DFT results

Calculations on BaZr(PO4)2 (P-3m1) with r2SCAN meta-GGA yield a density of states effective mass for electrons of 1.0 m0, a Nc at 300 K of 2.6e+19 cm⁻³, a CB1–CB2 separation of 0.46 eV, a valence-band hole effective mass of 7.6 m0, a hole density-of-states effective mass of 18 m0 and a Nv at 300 K of 2e+21 cm⁻³.

Calculations on Ga4Co5Mg (P4/mmm) with r2SCAN meta-GGA yield a ħω_p of 3.16 eV, a square root of the mean-square Fermi velocity of 4.13 ×10⁵ m/s, a product of electrical resistivity ρ and carrier mean free path λ of 21.6 ×10⁻¹⁶ Ω m², a ħω_p,min of 2.66 eV, a largest principal value of ωp of 3.38 eV and a best-axis ρλ of 18.9 ×10⁻¹⁶ Ω m².

With r2SCAN meta-GGA, we obtain for InNiLa3S7 (P6_3) an average spin moment per Ni atom including induced moments of 2 Bohr magnetons.

Calculations on YFrS4 (P4/nbm) with r²SCAN+rVV10 yield a density of states effective mass for electrons of 2.2 m0, a Nc at 300 K of 8.4e+19 cm⁻³, a CB1–CB2 separation of 0.36 eV, a valence-band hole effective mass of 0.51 m0, a hole density-of-states effective mass of 1.3 m0 and a Nv at 300 K of 3.8e+19 cm⁻³.